Calculated properties

compound; space group; system; method; remark; result; measured
Al₃ScN₄; Amm2, orthorhombic; -; HISS; -; volume per atom 11.6 A^3/atom; -
rock-salt CdS; Fm-3m, cubic; ε_biax = +1% in the (110) plane; HISS; -; "computed direct gap Eg,dir 3.336 eV; energy difference ΔE with respect to the unstrained lattice 1.832 meV/atom; average in-plane normal stress (+ tensile, − compressive) 1.452 GPa"; unstrained CdS (wurtzite, P63mc): band gap = 2.41 eV (300 K)
KLaSrSSe₂; Cmcm, orthorhombic; -; r²SCAN+D3(BJ)-ATM; doubtful; harmonic mean of the directional hole effective masses 0.901 m_0; -
AlCo₂FeC; P4/mmm, tetragonal; ε_biax = -1% in the (100) plane; WC; -; net magnetic moment μ 0.21 Bohr magnetons per atom; -
Si₃C; Imm2, orthorhombic; in the unit cell of Ge₃C; mBEEF; -; density of states N(E) averaged over approximately EF ± 0.2 eV 0.051 states/eV per atom; -
Ti3InN; Pm-3m; -2% biaxial strain in the (001) plane; PBEsol; without LO-TO splitting; top zone-centre optical mode 651 cm⁻¹; -
Ga₂Li₂Se₃Te; C2, monoclinic; -; r2SCAN; -; min. optical phonon freq. at Γ (imag. as negative) 67.50 cm⁻¹; -
Al2NP; P-4m2; -0.8% uniaxial strain along [100]; TASK; doubtful: the average over energy may be far from the value at the Fermi level itself, and can even change the other way; density of states N(E) averaged over approximately EF ± 0.2 eV 0.051 states/eV per atom; -